Simulation summary

crystal	system	theory	remark	result
bare Ru(0001)	reaction Hf(NMe2)4 → Hf(NMe2)3* + NMe2* (Hf(NMe2)4 = tetrakis(dimethylamido)hafnium) at a full inhibitor layer of aniline (bound by aniline → C6H6N* + ½ H2; 1.9 per nm²), 1.57 nm² cell, gas at 10 Pa	transition-state theory on optB88-vdW//r2SCAN+rVV10	not checked against measurements; from a constrained structure, not a true saddle; with estimated vibrations	log10 of the net rate per site in s⁻¹ at 150 °C, ignoring competing reactions -10.1; log10 of the net rate per site in s⁻¹ at 250 °C, ignoring competing reactions -9.5; log10 of the net rate per site in s⁻¹ at 350 °C, ignoring competing reactions -9.3
Rh_Pd in a-Pd80Si20	average over sites	RPBE on r2SCAN geometries	the same calculation in r2SCAN missed its lab check; a learned potential made the glass; other atoms move most in some hops; some hops don't start from their lowest state; some hops differ from the host atom's; only 2 sites gave a value; sites were chosen for an easy hop of the host's atom	difference in vacancy-mediated diffusion activation energy from Pd self-diffusion, taken as barrier difference less vacancy binding energy 0.05 eV